Relaxed structures from a DFT study of Al on Ge's site next to Si on Ge's site in GeO2 (P3121)

They can include metastable forms, forms that only their symmetry keeps from distorting, and reference structures, such as a clean host or a free molecule. Many lattices were held, and may come from another functional. Learned potentials proposed many of the starting structures, and made any amorphous part.

A supercell with the defect (1 Al, 40 Ge, 84 O and 1 Si atoms, charge -1), relaxed in r2SCAN:
126
Lattice="-2.4936 4.3191 -11.3491 12.4682 -4.3191 0 -9.9746 -8.6383 0" pbc="T T T"
Ge -3.619 -6.275 -11.329
Ge -6.103 -1.929 -11.344
Ge -1.113 -1.936 -11.32
O -4.263 -4.714 -10.854
O 3.229 -0.387 -10.874
O 8.276 -0.362 -10.878
O -9.221 -4.705 -10.844
O 0.762 -4.714 -10.838
O -6.742 -0.382 -10.845
O -1.719 -0.392 -10.817
O -6.282 -2.998 -9.961
O -1.286 -3.027 -9.954
O 3.696 -2.989 -9.977
O 1.173 1.3 -10.001
O -3.734 1.378 -9.989
O -3.764 -7.313 -9.931
O 1.216 -7.32 -9.948
Ge -10.227 -4.331 -9.458
Ge -5.243 -4.313 -9.456
Ge 4.733 -4.297 -9.456
Ge 2.226 0.001 -9.49
Ge 7.29 -0.015 -9.522
Ge -2.781 0.059 -9.479
Ge -0.244 -4.334 -9.449
O -3.779 -1.308 -8.975
O 1.2 -1.32 -8.97
O 6.197 -1.287 -8.971
O -6.286 -5.622 -8.943
O -1.279 -5.65 -8.95
O 3.692 -5.612 -8.948
O -1.273 2.991 -8.944
O -1.758 -8.265 -8.059
O -9.22 -3.928 -8.074
O -4.233 -3.922 -8.075
O 0.755 -3.931 -8.06
O 5.732 -3.906 -8.07
O -1.757 0.366 -8.063
O 3.221 0.392 -8.094
Ge -6.121 -6.702 -7.569
Ge -1.132 -6.718 -7.562
Ge 3.863 -6.69 -7.572
Ge -3.603 -2.358 -7.591
Ge 1.374 -2.368 -7.573
Ge 6.377 -2.345 -7.595
Ge -1.131 1.914 -7.565
O -4.467 -6.937 -7.055
O -6.942 -2.603 -7.082
O -1.952 -2.619 -7.071
O 3.035 -2.606 -7.08
O 8.019 -2.618 -7.057
O 0.529 1.675 -7.052
O 0.531 -6.919 -7.047
O 0.54 -10.347 -6.173
O -6.958 -6.051 -6.169
O -1.966 -6.023 -6.179
O 3.033 -6.033 -6.17
O -4.443 -1.705 -6.189
O 0.542 -1.69 -6.183
O 5.533 -1.689 -6.194
Ge -8.612 -6.305 -5.656
Ge -3.625 -6.253 -5.675
Ge 1.371 -6.25 -5.658
Ge 6.369 -6.263 -5.689
Ge -1.12 -1.934 -5.685
Ge 3.88 -1.943 -5.689
Ge 8.855 -1.945 -5.671
O 3.244 -9.062 -5.156
O -1.731 -9.022 -5.166
O -4.251 -4.701 -5.17
O 5.742 -4.711 -5.179
O -1.752 -0.383 -5.179
O 3.238 -0.401 -5.167
O 0.781 -4.692 -5.137
O -8.774 -7.373 -4.27
O -3.773 -7.313 -4.282
O 1.209 -7.333 -4.283
O -6.296 -3.011 -4.31
O -1.271 -2.993 -4.299
O 3.713 -3.011 -4.309
O 8.678 -3.008 -4.285
Ge 2.235 -8.656 -3.778
Ge -2.732 -8.626 -3.779
Ge -5.247 -4.305 -3.774
Ge 4.735 -4.33 -3.793
Ge 9.704 -4.338 -3.785
Ge 2.252 -0.041 -3.756
Ge -0.199 -4.256 -3.738
O 1.199 -9.969 -3.274
O 8.671 -5.656 -3.296
O -6.284 -5.631 -3.285
O 3.695 -5.642 -3.281
O 6.209 -1.306 -3.276
O -1.233 -5.581 -3.244
O 1.292 -1.374 -3.196
O 3.236 -8.259 -2.392
O -6.692 -8.25 -2.4
O -1.725 -8.219 -2.402
O -4.264 -3.926 -2.383
O 5.73 -3.93 -2.404
O 10.712 -3.937 -2.406
O 0.833 -3.803 -2.409
Ge 1.356 -11.033 -1.88
Ge -6.098 -6.688 -1.896
Ge -1.099 -6.669 -1.879
Ge 3.859 -6.704 -1.89
Ge -3.559 -2.388 -1.885
Ge 6.35 -2.377 -1.89
Si 1.371 -2.35 -1.874
O 3.023 -11.25 -1.39
O -4.438 -6.917 -1.392
O 0.556 -6.921 -1.376
O 5.518 -6.946 -1.401
O -1.942 -2.606 -1.396
O 2.938 -2.571 -1.429
O 8.003 -2.615 -1.374
O 0.562 -1.765 -0.638
O -4.502 -10.356 -0.524
O 0.52 -10.319 -0.512
O -6.945 -6.032 -0.504
O -1.946 -6.029 -0.483
O 3.041 -6.035 -0.49
O 8.01 -6.001 -0.536
Ge 3.865 -10.592 0.001
Ge 6.37 -6.256 -0.027
Ge 3.803 -1.953 -0.045
Al -1.065 -1.91 -0.048
